PBE0-D3(BJ)//ωB97X-D3(BJ) gives gas-phase ligand exchange between MoBr4 and AlH(CH3)2 to form MoHBr3 and Al(CH3)2Br (remark: not checked against measurements) a Δ_rH(298 K) of -51.2 kJ/mol.
ωB97M-V//PBE0-D3(BJ) gives the gas-phase reaction Ti(OiPr)4 → Ti(OH)(OiPr)3 + propene (remark: not checked against measurements) a ΔH_rxn at 298 K of 71.6 kJ/mol, a ΔG_r at 298 K and 1 bar of 15 kJ/mol, a ΔG_r at 500 K and 1 bar of -26 kJ/mol and a ΔG_r at 700 K and 1 bar of -68 kJ/mol.
PW6B95-D3(BJ)//ωB97X-D3(BJ) predicts that the gas-phase insertion MoOCl4 + SiF2 → MoO(SiClF2)Cl3 (remark: the same calculation in ωB97M-V missed its lab check on transition metals' reaction enthalpies) has a Δ_rH(298 K) of -193.1 kJ/mol.
PW6B95-D3(BJ)//ωB97X-D3(BJ) predicts that the gas-phase ligand exchange Si(CH3)3(N(CH3)2) + SiH2Cl2 → SiCl(CH3)2(N(CH3)2) + SiH2ClCH3 (remark: not checked against measurements) has a Δ_rH(298 K) of -35.7 kJ/mol.